Calculated properties

We ran DD-r2SCAN on Hg on Hf's site in monoclinic HfO2 (space group P21/c) (net spin 1 μB at charge -3 and 0 μB at charge -4, in a metastable form at charge -4) (remark: one charge is never the lowest (negative U); one vibration describes it poorly; such values missed their lab check) and found that its Huang–Rhys factor in charge state -3, starting from the geometry of charge state -4 is 130, its effective phonon energy ħΩ in charge state -3, along the -3/-4 configuration coordinate is 14 meV, its Huang–Rhys factor in charge state -4, starting from the geometry of charge state -3 is 72 and its effective phonon energy ħΩ in charge state -4, along the -3/-4 configuration coordinate is 19 meV. We ran LAK on r2SCAN geometries on a Zn atom (bonded to 4 O; to 5 O without the defect; 2.31 Å from the defect) at interstitial H (charge -1; as a hydroxyl; nearest metals Zn at 2.3 Å, Zn at 2.4 Å, In at 2.7 Å, In at 2.7 Å and In at 3.1 Å) in non-crystalline In–Ga–Zn oxide with [In]:[Ga]:[Zn] = 5:1:6 (remark: such values missed their lab check; a learned potential made the glass; metals trap two of the electrons, and in HSE06 such forms are almost never as stable as charge +1; includes a lasting rearrangement of the glass) and found that its C_Q (e²qQ/h) of ⁶⁷Zn is 23.9 MHz.